When TaWN2 (P-6m2) (-3.6% equibiaxial strain in (0001)) is calculated with optB88-vdW, the lowest q = 0 optical phonon frequency ν_opt (minus sign if imaginary) is 132.4 1/cm.

When tetragonal TiRh (-3% [001] uniaxial strain) is calculated with HSE06, the mean magnitude of the group velocity on the Fermi surface is 5.667 10⁵ m/s.

When Hg2Pb3SnS6 (P3m1) is calculated with PET-OMAD-S (machine-learned potential), the V/N is 23.4 Å³/atom.

When NiGaSe2 (P-4m2) (at p = 1.5 GPa) is calculated with PBEsol+DMFT, the largest persistent d-electron local moment in the paramagnet is 0.885 Bohr magnetons and the maximum short-time (τ = 0) d-shell moment is 1.035 Bohr magnetons.

When Au4In4TeSe7 (Pm) is calculated with HSE06, the computed minimum direct band gap is 2.357 eV.

When V2PdNi3 (P4/mmm) is calculated with HSE06, the computed bandgap energy is 0.00 eV.

When Ti5Te4 (I4/m) (+1.6% biaxial strain in the (100) plane) is calculated with vdW-DF, the DOS within ~0.2 eV of EF is 0.832 states/eV per atom.

We ran MACE-MPA-0 (machine-learned potential) on TaCo4Al5 (P4/mmm) (+0.5% equibiaxial strain in (001)) and found that its strain energy is 0.565 meV per atom and its half-trace of the in-plane stress tensor (compression negative) is 1.437 GPa.

We ran HSE06 on monoclinic Ba2BiTaO6 (+1.5% equibiaxial strain in (010)) and found that its V/N is 16.0 Å³/atom.

We ran PBEsol0 on YInCl6 (C2) and found that its median of the optical transition energies is 10.79 eV.

We ran PBEsol on Mg3WAu12 (P4/mmm) and found that its DOS within ~0.4 eV of EF is 0.584 states/eV per atom.

We ran r2SCAN on Zn4P (Pm-3m) and found that its V/N is 20.3 Å³/atom.

We ran PBEsol on pyrochlore-type In2Si2O7 (+3.6% shear, axes [001] and [110]) and found that its strain energy is 3.227 meV per atom and its τ is 2.995 GPa.

We ran PBEsol on NbCu2 (Immm) and found that its V/N is 13.5 Å³/atom.

We ran PBEsol+D3(BJ) on AsOF (P21) (started as P21) and found that its formation energy is -1.52 eV per atom.

When Cd4SeTeS2 (Amm2) (+0.8% equibiaxial strain in (100)) is calculated with Stillinger-Weber (force field), the strain energy is 1.158 meV per atom and the half-trace of the in-plane stress tensor (compression negative) is 0.839 GPa.

We ran PET-OMat-S (machine-learned potential) on Ca2Ga2O5 (Ima2) (-2% equibiaxial strain in (001)) and found that its strain energy is 8.485 meV per atom and its half-trace of the in-plane stress tensor (compression negative) is -5.582 GPa.

When Pb4S2SeTe (P3m1) is calculated with PBEsol, the formation energy is -0.33 eV per atom.

When Pd3Co5 (Pmm2) is calculated with MACE-MPA-0 (machine-learned potential), the lowest q = 0 optical phonon frequency ν_opt (minus sign if imaginary) is 74.38 1/cm.

When Ni3Te4 (R-3m) (at 10 GPa) is calculated with r2SCAN, the change in cell volume is -10.68 %.

When Cr3Mo3Ge2 (R32) is calculated with MS1 (remark: doubtful: it includes the strain energy of another functional's geometry), the formation energy is -0.02 eV per atom.

When Ga2Al8P4Sb5As (C2) is calculated with r2SCAN, the V/N is 24.9 Å³/atom.

When SrPd5Ge2 (Immm) (+3.6% equibiaxial strain in (001)) is calculated with PET-OMat-S (machine-learned potential), the strain energy is 22.20 meV per atom and the half-trace of the in-plane stress tensor (compression negative) is 5.285 GPa.

We ran HISS on Gd2O2Te (I4/mmm) and found that its magnetic moment per atom is 2.80 μB/atom.

We ran LDA on TbSF (P4/nmm) and found that its computed bandgap energy is 0.00 eV.

When BaSrCu2Si2 (P-6m2) is calculated with PBEsol, the DOS within ~0.4 eV of EF is 0.633 states/eV per atom.

We ran r2SCAN on Nb4SiC2P (P-6m2) and found that its a is 3.282 Å, its lattice constant c is 11.83 Å, its density ρ is 6.845 g/cm3 and its average nearest-neighbor distance ⟨dNN⟩ is 2.319 Å.

We ran SevenNet-0 (machine-learned potential) on VPd2Au (P4/mmm) and found that its second-order elastic constant C44 is 68.45 GPa, its Poisson's ratio (Hill) is 0.373, its polycrystalline longitudinal sound velocity is 4.420 km/s, its isotropic aggregate VS is 1.988 km/s and its elastic-constant Debye temperature TD is 268.4 K.

We ran PET-OMat-S (machine-learned potential) on HgCd6S7 (R3m) and found that its V/N is 26.3 Å³/atom.

We ran HSE06 on AgInTeSe (P1) (ordered, space group P1, 58% unlike pairs) and found that its E − E(I212121 ordering) is -0.374 meV per atom.

When Ti3Pd2PtIn3 (P-62m) (+3.6% [0001] uniaxial strain) is calculated with r2SCAN (remark: doubtful), the strain energy is 6.697 meV per atom.

We ran SevenNet-0 (machine-learned potential) on PdNi6Ag3Sn2 (P-3m1) and found that its V/N is 14.3 Å³/atom.